Computed values

PBEsol gives ScSn₂N₃ (P3̄m1, trigonal) a density of states within about 0.2 eV of the Fermi energy of 0.159 states/eV per atom, a G_VRH of 69.37 GPa, a Hill Young's modulus EH of 182.2 GPa, a second-order elastic constant C11 of 265.1 GPa, a second-order elastic constant C12 of 103.6 GPa and a second-order elastic constant C13 of 105.5 GPa.
r2SCAN predicts that antiperovskite La₃InN (+3% biaxial strain in the (001) plane) has a density of states within about 0.2 eV of the Fermi energy of 0.448 states/eV per atom, a strain energy per atom of 20.42 meV atom⁻¹ and a mean in-plane normal stress in the tension-positive convention of 3.894 GPa.